Calculated properties

r2SCAN+D4 run on hexagonal Laves phase Fe2Nb finished: spin magnetic moment μS on the niobium atom = 0.28 μB, spin magnetic moment μS on the iron atom = 2.59 μB
optB88-vdW run on A15 triniobium aluminide (space group Pm-3n) finished: spin magnetic moment μS on the niobium atom = 0.00 μB